Simulation summary

| Formula | Symmetry | Theory | Volume [Å3/atom] |
|---|---|---|---|
| CsAgIBr | Cmcm | r2SCAN+rVV10 | 36.4 |
| hexagonal La<sub>3</sub>NbSb<sub>5</sub> | P6<sub>3</sub>/mcm, no. 193 | r2SCAN+rVV10 | 27.6 |